Task: estimate the DFT (PBEsol) result for rock-salt SnAs in Fm-3m.
Answer: ω_log 13.8 meV, intrinsic London penetration depth 27 nm, ξ_0 (clean limit) 1931 nm and λ⟨ω²⟩ 104 meV²

Task: estimate the DFT (PBEsol) result for MS2-lithium monoboride.
Answer: ω_log 44.4 meV, intrinsic London penetration depth 55 nm, ξ_0 (clean limit) 298 nm, relative spread of the superconducting gap Δ_k across the Fermi surface 202 % and λ⟨ω²⟩ 2161 meV²

Q: What does DFT (PBEsol) give for KNi2Se2 in I4/mmm?
A: The ω_log is 9.0 meV, the intrinsic London penetration depth is 80 nm, the ξ_0 (clean limit) is 50 nm, the relative spread of the superconducting gap Δ_k across the Fermi surface is 38 % and the λ⟨ω²⟩ is 121 meV².

Q: What does DFT (PBEsol) give for Ti6PtGe in Pm-3, cubic?
A: The ω_log is 21.5 meV, the intrinsic London penetration depth is 81 nm, the ξ_0 (clean limit) is 60 nm, the relative spread of the superconducting gap Δ_k across the Fermi surface is 28 % and the λ⟨ω²⟩ is 328 meV².

Task: estimate the DFT (PBEsol) result for BaRhSi in P4/nmm, tetragonal.
Answer: ω_log 11.3 meV and λ⟨ω²⟩ 119 meV²

Task: estimate the DFT (PBEsol) result for LiBaSrPt3 in R3m, rhombohedral.
Answer: ω_log 9.8 meV, intrinsic London penetration depth 60 nm, ξ_0 (clean limit) 1346 nm and λ⟨ω²⟩ 80 meV²

Task: estimate the DFT (PBEsol) result for SrAlSi in P-6m2, hexagonal.
Answer: ω_log 12.9 meV, intrinsic London penetration depth 65 nm, ξ_0 (clean limit) 100 nm, relative spread of the superconducting gap Δ_k across the Fermi surface 55 % and λ⟨ω²⟩ 221 meV²

Task: estimate the DFT (PBEsol) result for AgO (silver(I,III) oxide) in P4_2/mmc, tetragonal.
Answer: ω_log 18.5 meV, intrinsic London penetration depth 77 nm, ξ_0 (clean limit) 47 nm, relative spread of the superconducting gap Δ_k across the Fermi surface 42 % and λ⟨ω²⟩ 629 meV²

Q: What does DFT (PBEsol) give for BaRuP in P4/nmm, tetragonal?
A: The ω_log is 14.4 meV and the λ⟨ω²⟩ is 122 meV².

Q: What does DFT (PBEsol) give for NiAs-type titanium monoantimonide in P6_3/mmc, hexagonal?
A: The ω_log is 13.6 meV and the λ⟨ω²⟩ is 123 meV².

Q: What does DFT (PBEsol) give for PaRh6As4 in P-6m2, hexagonal?
A: The ω_log is 10.7 meV, the intrinsic London penetration depth is 138 nm, the ξ_0 (clean limit) is 79 nm, the relative spread of the superconducting gap Δ_k across the Fermi surface is 39 % and the λ⟨ω²⟩ is 119 meV².

Task: estimate the DFT (PBEsol) result for Hf2TiNbGe2 in P4_2/mmc, tetragonal.
Answer: ω_log 17.1 meV, intrinsic London penetration depth 61 nm, ξ_0 (clean limit) 453 nm, relative spread of the superconducting gap Δ_k across the Fermi surface 90 % and λ⟨ω²⟩ 221 meV²